DFT results

| crystal | space group | theory | number of 3d electrons per manganese atom in filled states | barycentre of the filled part of the Mn 3d band referenced to the valence band edge Ev [eV] | number of 2p electrons per oxygen atom in filled states | barycentre of the filled part of the O 2p band referenced to the valence band edge Ev [eV] | number of 1s electrons per hydrogen atom in filled states | barycentre of the filled part of the H 1s band referenced to the valence band edge Ev [eV] |
|---|---|---|---|---|---|---|---|---|
| LiMnF4·H2O | Pnma | r2SCAN+U | 4.7 | -3.68 | 5.1 | -3.85 | 0.3 | -7.07 |